DFT results

1. LiPt2Cu (R-3m): r2SCAN mass per unit volume 13.98 g cm⁻³, energy above the convex hull of competing phases 47 meV/atom, cohesive energy E_c 4.60 eV atom⁻¹, Fermi-level density of states 0.33 per eV per atom
2. GaTa₃B₄ (Pmmn, No. 59): r2SCAN mass per unit volume 12.52 g cm⁻³, energy above the convex hull of competing phases 46 meV/atom, cohesive energy E_c 7.11 eV atom⁻¹, Fermi-level density of states 0.19 per eV per atom
3. NaHo3Ni4B16 (I-4m2): PBEsol mass per unit volume 6.57 g cm⁻³, Fermi-level density of states 0.15 per eV per atom
4. MgPt2Al (P4/mmm): r2SCAN mass per unit volume 12.24 g cm⁻³, energy above the convex hull of competing phases -2 meV/atom, cohesive energy E_c 5.19 eV atom⁻¹, Fermi-level density of states 0.24 per eV per atom
5. GaSrLiH₆ (F4̄3m, No. 216): r2SCAN+rVV10 mass per unit volume 2.86 g cm⁻³, energy above the convex hull of competing phases 102 meV/atom, cohesive energy E_c 2.57 eV atom⁻¹
6. Co₂YGe₂ (I4/mmm, No. 139): r2SCAN mass per unit volume 7.40 g cm⁻³, energy above the convex hull of competing phases -67 meV/atom, cohesive energy E_c 4.82 eV atom⁻¹, Fermi-level density of states 0.48 per eV per atom
7. CaSr₂F₆ (Immm, No. 71): r2SCAN mass per unit volume 3.99 g cm⁻³, energy above the convex hull of competing phases 12 meV/atom, cohesive energy E_c 5.45 eV atom⁻¹
8. BaNaSe (P4/nmm, No. 129): r2SCAN mass per unit volume 3.43 g cm⁻³, cohesive energy E_c 3.42 eV atom⁻¹, Fermi-level density of states 0.245 per eV per atom